Computed values

Crystal  System  Method  Remark  Result
second transition state in the aqueous oxidation of the Si-H bond of Si(OSiH3)3-H (a cluster model of silicon's native oxide) by H2O2 with H3O⁺  3 further explicit waters, etchant at 1 mol/L, its parts already together, multistep oxidation; at this point: H-O forms, Si-H breaks, O-O breaks and 2 H transfers  B3LYP-D4/C-PCM  -  interatomic distance r(Si-H) for the bond to the departing group 1.566 Å; magnitude of the imaginary wavenumber 480 cm⁻¹
bare Cu(111) surface relative to amorphous Al2O3 with 7.2 OH nm⁻²  initial uptake of trimethylaluminium after the inhibitor bis(dimethylamino)dimethylsilane (100 Pa; a full layer wherever it stays), precursor pressure at the surface 10 Pa  transition-state theory on r2SCAN+rVV10 (no better than guessing on published processes)  this method missed its lab check on sticking probabilities; first steps on ideal surfaces, not a film's selectivity; one patch of a glass that a learned potential made; the limits are for a further step that takes 1 s or no time; the slab has a lower form; this approach missed its lab check on selectivity  lower limit of log10 of the uptake-rate ratio Cu(111)/Al2O3 at 150 °C -2.6; upper bound on log10 of the uptake-rate ratio, Cu(111) to Al2O3, at 150 °C 0.0